compound & symmetry & case & functional & remark & result & measured \\
\hline
C1 Mn1 N2 & P6$_3$/mmc, No. 194 & - & RPA@PBEsol & not the ground state; doubtful: it includes the strain energy of another functional's geometry & formation energy -0.12 eV/atom & - \\
Cu1 Fe1 Ni6 & P4/mmm, No. 123 & - & DFT (r2SCAN) & without LO-TO splitting & highest-frequency Γ mode without LO–TO splitting 296 cm⁻¹ & - \\
Cs1 O4 P1 Rb2 & I$\bar{4}$2m, No. 121 & - & DFT (PBEsol) & - & CBM effective mass 0.44 m_0 & - \\
SrMgO4 & C2 & +1.5% biaxial strain in the (100) plane & TASK & - & median of the energy distribution of optical transitions 11.72 eV & - \\
S1 Sc1 Se1 & P$\bar{1}$, No. 2 & - & hybrid DFT (HSE06) & - & calculated energy band gap 2.00 eV & - \\
Mn6 Sn1 Zn1 & P$\bar{6}$m2, No. 187 & constrained to the Mn$_6$ZnGe lattice & DFT (r2SCAN) & - & electronic DOS in a window of about ±0.2 eV centered on the Fermi energy 0.953 states/eV per atom; electron spin polarization in an energy window around E$_F$ 0.83 %; maximum site-projected spin moment 2.087 μB & - \\
O6 P4 S1 & P2$_1$/c, No. 14 & P = 2 GPa & HSE06+D3(BJ) & - & calculated energy band gap 4.04 eV & - \\
KLaSn2O6 & P4/mmm & +1.2% uniaxial strain along [100] & DFT (r2SCAN) & - & calculated minimum direct energy gap 2.766 eV & - \\
Au2 In1 Pd7 Sn2 & Cm, No. 8 & P = 10 GPa & DFT (r2SCAN) & - & electronic DOS in a window of about ±0.4 eV centered on the Fermi energy 0.369 states/eV per atom & - \\
Al3 Cu1 Pt4 & P2/m, No. 10 & - & SG4 & - & electronic DOS in a window of about ±0.2 eV centered on the Fermi energy 0.312 states/eV per atom & - \\
In1 O1 Sn3 & Cmcm, No. 63 & - & DFT (r2SCAN) & - & mass density 7.159 g/cm^3; nearest-neighbor distance averaged over all atoms 2.630 Å; a-axis length 3.241 Å; b lattice parameter 13.80 Å; c 10.11 Å; mean distance between the tin site and the 2 closest atoms 2.492 Å & - \\
Cu5 Pt1 Ta1 Ti1 & Pmm2, No. 25 & (001) in-plane biaxial strain of -1.2% & PET-MAD-S 1.6 (machine-learned potential) & - & strain-induced change in total energy 3.192 meV/atom; average in-plane stress (tensile positive) -3.226 GPa & - \\
Hg1 Se1 Sn1 Te1 & P6$_3$mc, No. 186 & P = 4.5 GPa & rev-vdW-DF2 & - & R(589 nm) 42.56 %; real refractive index (589 nm) 3.851; optical extinction coefficient at a wavelength of 589 nm 1.812; real refractive index (193 nm) 1.094; optical extinction coefficient at a wavelength of 193 nm 2.067 & - \\
fcc Ar & - & P = 4.5 GPa & DFT-LDA & - & calculated minimum direct energy gap 8.625 eV & Ar (solid, Fm-3m) at ambient pressure: band gap = 14.17 eV (exciton absorption spectrum) \\
Na1 O6 Sn2 Y1 & P4/mmm, No. 123 & - & DFT (PBEsol) & - & hole effective mass (harmonic mean over directions) 1.574 m_0 & - \\
Hg2 Mg2 S1 Se3 & Pm, No. 6 & - & DFT (PBEsol) & - & median of the energy distribution of optical transitions 4.222 eV & - \\